Zr₃N₄ [Fd3̄m, No. 227] by DFT (PBEsol) (remark: doubtful) => bulk modulus 217 GPa [measured: Zr3N4 (cubic (c-Zr3N4), I-43d): bulk modulus 219 GPa]
ordered In₀.₅Ga₀.₅As [P3m1, No. 156] by DFT (PBEsol) => volume 25 Å³ per atom